[r2SCAN] Ia-3 phase of In₂O₃ in which lead substitutes for 6.25% of the indium atoms (1.9×10²¹ dopants per cm³), neutral charge state, periodic dopant images, 6 O nearest neighbours, cell held at the pristine r2SCAN lattice, site symmetry 2 (remark: not checked against measurements; another form is close in energy, and other methods may prefer it): mean nearest-neighbor distance of Pb = 2.262 Å, shortest nearest-neighbor distance of Pb = 2.200 Å, longest nearest-neighbor distance of Pb = 2.308 Å, displacement of Pb from the lattice site = 0.02 Å, mean nearest-neighbor distance of the replaced atom in the undoped host = 2.189 Å, mean linear lattice strain if the cell were freed = 0.512 %